crystal & space group & case & theory & result \\
\hline
MnAl2 & Immm & - & r2SCAN meta-GGA & net moment 0.00 μB/atom \\
CaHfO & P4/nmm & - & r2SCAN meta-GGA & net moment 0.00 μB/atom \\
CuMn2O3 & Cm & - & HSE06 hybrid DFT & theoretical band gap 2.11 eV \\
NaNbTe2 & R-3m & - & r2SCAN meta-GGA & energy of formation -0.65 eV/atom \\
Li$_7$Nb$_2$O$_8$ & P-1 & - & r2SCAN meta-GGA & energy of formation -2.46 eV/atom \\
NbV$_2$O$_6$ & Cmcm & - & r2SCAN+U & volume 14.0 Å³/atom \\
Ni$_2$MoO$_5$ & P-1 & - & r2SCAN+U & density 5.71 g/cm³; energy above competing phases 20 meV/atom \\
SrFe4C3 & P4/mmm & - & r2SCAN meta-GGA & volume 11.8 Å³/atom \\
Mn$_2$Ni$_2$GeSb & I-42d & - & r2SCAN meta-GGA & shear modulus 53 GPa; Young's modulus 137 GPa \\
AgHgBr$_3$ & Pmn2$_1$ & - & r2SCAN+rVV10 & net moment 0.00 μB/atom \\
lead bismuth oxybromide & I4mm & - & r2SCAN+rVV10 & energy of formation -1.37 eV/atom \\
Na$_2$Ti$_3$Cl$_8$ & R3m & no spin & r2SCANh & theoretical least direct gap 1.41 eV; density 2.82 g/cm³ \\